formula; space group; case; theory; remark; theoretical E_gap [eV]; experiment
Ti2Pt3S3Se7; P3m1; +5.4% shear strain between [11-20] and [1-100]; MS-PBEl; -; 0.00; -
V5Au7; #12; -; GGA-PBEsol; -; 0.00; -
antipolar orthorhombic ZrO2; -; (001)-plane biaxial strain: +1.6%; TPSS; -; 3.72; ZrO2 (phase not stated): band gap 5.8 eV (gate oxide)
Cd3SbI3; Pm; -; HSE06 hybrid DFT; -; 1.46; -
Ga2Al4As5P; #156; -; evGW0@r²SCAN; -; 2.08; -
Rh2Cu7; #69; -; r2SCAN meta-GGA; -; 0.00; -
namansilite (NaMnSi2O6); -; antiferromagnetic order between adjacent (001) planes; HSE06 hybrid DFT; -; 2.96; -
Zr4Ir4Si3Ge; #6; uniaxial strain ∥ [100]: -1.5%; HSE06 hybrid DFT; -; 0.00; -
NbCo2Al3; #123; -; SCAN; -; 0.00; -
LaLuS3; #62; -; HSE06 hybrid DFT; -; 3.39; -
C3Si7; Cm; +1.6% biaxial strain in the (001) plane; v2-sregTM; -; 0.00; -
CrB-type MnB; -; -; HISS; -; 0.00; MnB (Pnma): band gap 0 eV (a metal, no gap)
Ag6SeO6; #148; keeping the Ag6TeO6 lattice; GGA-PBEsol; -; 0.00; -
Y4PtAl3; #25; -; DFT-LDA; -; 0.00; -
ScGaO3; #194; keeping the ScInO3 lattice; GW (G0W0@PBEsol); -; 2.61; -
CaSb2RuO6; #146; uniaxial strain ∥ [0001]: -4.5%; r2SCAN meta-GGA; -; 0.00; -
Cu2HgGeSe3Te; #8; uniaxial strain ∥ [010]: +1.2%; HSE06 hybrid DFT; doubtful; 0.40; -
Hf2Nb3Te4; Cm; -; HSE06 hybrid DFT; -; 0.00; -
SnCd3SeTe3; R3m; -; LAK; -; 0.75; -
Pb2BiInS5; Cmc21; -; HSE06 hybrid DFT; -; 2.05; -
C4H12F4O2S2Ge2; #2; at 4.5 GPa; PBEsol0; -; 6.02; -
GeAs2Te4; #160; R3m-ordered, unlike-pair fraction 20%; r²SCAN+rVV10; -; 0.00; -
NbTi4N5; I4/mmm; -; r2SCAN meta-GGA; -; 0.00; -
BaLaMnO4; #107; -; HSE06 hybrid DFT; -; 0.00; -